HSE06 with spin-orbit coupling run on CaBi2Te4 [R-3m] finished: HSE06 band gap reduction due to spin-orbit coupling = 1.14 eV
HSE06 with spin-orbit coupling run on alpha-SrSi2 finished: HSE06 band gap reduction due to spin-orbit coupling = 0.00 eV
HSE06 with spin-orbit coupling run on Bi2GeTe4 [R-3m] finished: HSE06 band gap reduction due to spin-orbit coupling = 1.00 eV
HSE06 with spin-orbit coupling run on NiSiP2 [P-4m2] finished: HSE06 band gap reduction due to spin-orbit coupling = 0.00 eV
HSE06 with spin-orbit coupling run on BaMgPb [P4/nmm] finished: HSE06 band gap reduction due to spin-orbit coupling = 0.00 eV